| Compound | Theory | Remark | Fraction of oxygen atoms in 2-fold coordination [%] | Fraction of oxygen atoms in 3-fold coordination [%] | Fraction of oxygen atoms in 4-fold coordination [%] | Fraction of oxygen atoms in 5-fold coordination [%] |
|---|---|---|---|---|---|---|
| amorphous InTaO_x with In/Ta = 5/1 (atomic ratio) | DFT (r2SCAN) | a learned potential made the glass; not checked against measurements | 6 | 48 | 46 | 0 |